{"compound": "first transition state in aqueous cleavage of the Si-C bond of Si(OH)3-CH3 (cluster model of a low-k organosilicate) by OH⁻", "system": "1 further explicit water, etchant at 1 mol/L, associative path; at this point: Si-O forms and H transfer", "method": "ωB97M-V/SMD//B3LYP-D4", "Wiberg bond order between the central Si and the leaving C": 0.77, "net atomic charge of the silicon centre from intrinsic atomic orbitals [e]": 1.80, "IAO atomic charge on the departing C atom [e]": -0.93, "Wiberg bond index of the forming Si–O bond": 0.23}
{"compound": "transition state in the aqueous cleavage of the Si-C bond of Si(OSiH3)2(OH)-CH3 (a cluster model of a low-k organosilicate) by F⁻ with NH4⁺", "system": "3 further explicit waters, etchant at 1 mol/L, its parts already together, direct path with no adduct; at this point: Si-F forms, Si-C breaks and H transfer", "method": "ωB97M-V/SMD//B3LYP-D4", "Wiberg bond order between the central Si and the leaving C": 0.34, "net atomic charge of the silicon centre from intrinsic atomic orbitals [e]": 1.88, "IAO atomic charge on the departing C atom [e]": -0.89, "Wiberg bond index of the forming Si–F bond": 0.45}
{"compound": "the intermediate in the aqueous cleavage of the Si-C bond of Si(OH)3-CH3 (a cluster model of a low-k organosilicate) by F⁻", "system": "1 further explicit water, etchant at 1 mol/L, associative path; at this point: adduct", "method": "ωB97M-V/SMD//B3LYP-D4", "Wiberg bond order between the central Si and the leaving C": 0.74, "net atomic charge of the silicon centre from intrinsic atomic orbitals [e]": 1.82, "IAO atomic charge on the departing C atom [e]": -0.93, "WBI(Si–F, new bond)": 0.42}
{"compound": "second transition state in the aqueous cleavage of the Si-C bond of SiH-CH2 at a corner of the cage Si4(CH2)6, whose other corners bear H (a cluster model of SiC) by acid hydrolysis with H3O⁺", "system": "3 further explicit waters, etchant at 1 mol/L, dissociative path; at this point: Si-C breaks", "method": "ωB97M-V/SMD//B3LYP-D4", "Wiberg bond order between the central Si and the leaving C": 0.23, "net atomic charge of the silicon centre from intrinsic atomic orbitals [e]": 1.34, "IAO atomic charge on the departing C atom [e]": -0.91}
{"compound": "intermediate in the aqueous cleavage of the Si-C bond of SiF3-CH2F (a cluster model of a low-k film, as made or after a plasma) by HF", "system": "3 further explicit waters, etchant at 1 mol/L, associative path; at this point: adduct", "method": "ωB97M-V/SMD//B3LYP-D4", "Wiberg bond order between the central Si and the leaving C": 0.69, "net atomic charge of the silicon centre from intrinsic atomic orbitals [e]": 1.88, "IAO atomic charge on the departing C atom [e]": -0.37, "WBI(Si–O, new bond)": 0.33}
{"compound": "the first intermediate in the aqueous cleavage of the Si-C bond of SiF3-CH2Cl (a cluster model of a low-k film, as made or after a plasma) by F⁻", "system": "3 further explicit waters, etchant at 1 mol/L, associative path; at this point: adduct", "method": "ωB97M-V/SMD//B3LYP-D4", "Wiberg bond order between the central Si and the leaving C": 0.72, "net atomic charge of the silicon centre from intrinsic atomic orbitals [e]": 1.96, "IAO atomic charge on the departing C atom [e]": -0.72}
{"compound": "the intermediate in the aqueous cleavage of the Si-C bond of SiH-CH2 at a corner of the cage Si4(CH2)6, whose other corners bear H (a cluster model of SiC) by HF", "system": "3 further explicit waters, etchant at 1 mol/L, direct path with no adduct; at this point: with the bond whole", "method": "ωB97M-V/SMD//B3LYP-D4", "Wiberg bond order between the central Si and the leaving C": 0.61, "net atomic charge of the silicon centre from intrinsic atomic orbitals [e]": 1.25, "IAO atomic charge on the departing C atom [e]": -1.05}
{"compound": "second transition state in the aqueous cleavage of the Si-C bond of SiF3-CH2SiH3 (a cluster model of SiC or SiCO) by water (helped by NH3)", "system": "3 further explicit waters, etchant at 1 mol/L, associative path; at this point: Si-O forms, Si-C breaks and H transfer", "method": "ωB97M-V/SMD//B3LYP-D4", "Wiberg bond order between the central Si and the leaving C": 0.33, "net atomic charge of the silicon centre from intrinsic atomic orbitals [e]": 1.94, "IAO atomic charge on the departing C atom [e]": -1.10, "Wiberg bond index of the forming Si–O bond": 0.43}